First-principles data

Sc_Si in TaSi2(10-12) (Si-terminated, top-plane site) by rev-vdW-DF2 (remark: this method missed its lab check on pure metals) => formation energy of substitutional Sc on the Si site (referenced to the elemental solids) 0.44 eV, E_segr from a like site at 4.2 Å depth to this site (negative if exothermic) -0.81 eV
iridium incorporated at one Al lattice site 2.3 Å beneath the Al-terminated (001) surface of CuAl2 (θ) by r²SCAN+rVV10 on rescaled rev-vdW-DF2 geometries (remark: the same calculation in rev-vdW-DF2 missed its lab check on pure metals) => formation energy of substitutional Ir on the Al site (referenced to the elemental solids) -0.77 eV, E_segr from a like site at 4.7 Å depth to this site (negative if exothermic) -0.03 eV